Computed values

- TaRh in Pmma: DFT-r2SCAN incompressibility 254 GPa